{"formula": "(213̄0)-oriented Si₂Te₃ surface", "sg": "P6₁22", "xc": "r2SCAN meta-GGA", "surface energy γ [J m-2]": 0.04}
{"formula": "Ir₂Pt₄InSn", "sg": "P4/mmm", "xc": "DFT (PBEsol)", "density [g/cm3]": 18.48, "decomposition energy (negative if stable) [meV atom⁻¹]": 143, "N(EF) [per eV per atom]": 0.65}
{"formula": "Ga₂GeS", "sg": "I4̄2d", "xc": "r2SCANh", "calculated band gap Eg [eV]": 1.71}
{"formula": "CsNdCuTe₃", "sg": "Cmc2₁", "xc": "r2SCAN, for the best-conducting or the mean polarisation", "remark": "above a zero of ε1 at 1.14 eV that is too damped to count", "lowest plasmon energy for the most conductive or the average polarisation [eV]": 10.96}